Simulation summary

At the HSE06 level, the (11-20) surface of Y2ScAlO6 (R-3) (10.9 Å film) shows an E_vac − E_VBM of 6.9 eV.
At the r²SCAN level, a CdCa₂O₃(101̄0) slab (P3̄m1) (8.8 Å film) shows an E_vac − E_VBM of 3.5 eV.
At the rVV10 level, a freestanding sheet of SnZrSe₄ (Cmc2₁) (2 layers) shows an E_vac − E_VBM of 5.1 eV.
According to HISS, a NiPt₂Ti₃Si₃(010) slab (Imm2) (12.2 Å film) has an E_vac − E_VBM of 4.7 eV.
At the r²SCAN level, a (100) film of Na3H2I (about 9 Å thick (on the ordered crystal's own axes), with K for the outermost Na) shows an E_vac − E_VBM of 4.2 eV.
At the HSE06+D3(BJ) level, a freestanding sheet of β-technetium(III) chloride (2 layers) shows an E_vac − E_VBM of 6.5 eV.
At the rVV10 level, a freestanding sheet of MoSSe (Pnnm) (1 layer) shows an E_vac − E_VBM of 5.7 eV.
According to PBEsol, a Sc₂S₂Se(100) slab (Immm) (14.9 Å film) has an E_vac − E_VBM of 5.1 eV.
According to HSE06, an ordered Cd₀.₂Hg₀.₄Zn₀.₄Te(010) slab (R3m) (4.5 Å film) has an E_vac − E_VBM of 5.7 eV.
According to rev-vdW-DF2, a freestanding sheet of ordered Sn₀.₅Ge₀.₅Te (R3m) (1 layer) (remark: doubtful) has an E_vac − E_VBM of 5.0 eV.
According to HISS+SOC, a GaCdSbSe(112̄0) slab (R3m) (6.5 Å film) has an E_vac − E_VBM of 5.7 eV.
According to LDA, the (11-20) surface of BeZn2Se2Te (P3m1) (9.9 Å film) has an E_vac − E_VBM of 5.8 eV.
At the PBEsol level, a (112̄0) thin film of TlYGeBr₆ (about 14 Å thick (on the ordered crystal's own axes), with I for the outermost Br) shows an E_vac − E_VBM of 6.3 eV.
According to PBEsol, the (110) surface of zinc-blende BP (F-43m) (14.4 Å film) has an E_vac − E_VBM of 5.5 eV.
At the r²SCAN level, the (110) surface of CdZnS2 (I-42d) (4.0 Å film) shows an E_vac − E_VBM of 6.3 eV.
According to PBEsol+D3, the (100) surface of InAl2Sb3 (C2) (6.7 Å film) has an E_vac − E_VBM of 4.7 eV.